Calculated properties

Within transition-state theory on rev-vdW-DF2//r2SCAN+rVV10, the reaction GeH4(g) → GeH3* + H* (dissociative adsorption) at the two atoms of one dimer (bare Si and bare Si) on clean Si(001)-(2×1) with one As atom in the nearest equivalent top-layer site not bonded to the reaction site (2.36 nm² cell) (remark: r2SCAN+rVV10 missed its lab check on barriers) is found to have a log10 of the rate in s⁻¹ per unoccupied site for gas-phase reactant at 1 Torr crossing the barrier at 400 °C of 2.4, a log10 of the rate in s⁻¹ per unoccupied site for gas-phase reactant at 1 Torr crossing the barrier at 600 °C of 2.6, a log10 of the rate in s⁻¹ per unoccupied site for gas-phase reactant at 1 Torr crossing the barrier at 800 °C of 2.7, a log10 of the rate in s⁻¹ per unoccupied site for gas-phase reactant at 1 Torr crossing the barrier at 1000 °C of 2.8, a log10[k(400 °C)/s⁻¹], starting from the adsorbed state of 9.7 and a log10[k(600 °C)/s⁻¹], starting from the adsorbed state of 10.2.

the first intermediate in the cleavage of the Si–O bond of the SiO2 cluster model Si(OH)3-OSi(OH)3 by HF2⁻ in water (3 further explicit waters, etchant at 1 mol/L, associative path; at this point: adduct) was studied in ωB97M-V/SMD//B3LYP-D4, where its bond order (Wiberg) of the Si–O linkage to the departing fragment equals 0.56, its charge of the central Si in Knizia's intrinsic atomic orbital scheme equals 1.91 e, its IAO charge q(O) of the leaving atom equals -1.04 e and its Wiberg index of the Si–F bond just formed equals 0.47.

Within transition-state theory on rev-vdW-DF2//r2SCAN+rVV10, the reaction WF6 → WF5* + F* (with one of the surface's OH pulled off it and onto the W in the product's settled form, so that the unit has no bond to the surface) on Cu2O(100) slab with 5.6 bridge-bonded OH per nm² (native Cu oxide model) (1.43 nm² cell, gas at 10 Pa) (remark: this method missed its lab check on sticking probabilities; a lower path may exist; a product has no bond to the surface, and might desorb; the product can fall back, so it assumes a further step that takes 1 s; with estimated vibrations) is found to have a log10 of the site-normalised net rate (s⁻¹) at 150 °C, parallel reactions not considered of -6.8, a log10 of the site-normalised net rate (s⁻¹) at 250 °C, parallel reactions not considered of -8.1, a log10 of the site-normalised net rate (s⁻¹) at 350 °C, parallel reactions not considered of -8.9 and a log10 of the site-normalised net rate (s⁻¹) at 450 °C, parallel reactions not considered of -9.5.

Within DFT-r2SCAN, the 18 In atoms in amorphous indium zinc oxide with an atomic In:Zn ratio of 1:3 (defect-free, quenched sample 4) (remark: not checked against measurements; a learned potential made the glass) is found to have an rms deviation of per-atom initial-state In 1s shifts from their mean of 0.18 eV, a minimum initial-state In 1s binding energy shift relative to the mean of -0.28 eV and a ΔBE_max(In 1s) (initial-state approximation, referenced to the site average) of 0.33 eV.